Crystal, Symmetry, Theory, Result
LiBaGaSb2, I-4m2, r²SCAN+rVV10, states at Fermi level with spin-orbit coupling 0.001 per eV per atom
LaIr5, P6/mmm, r2SCAN, states at Fermi level with spin-orbit coupling 1.30 per eV per atom; cohesive energy with spin-orbit coupling 6.30 eV/atom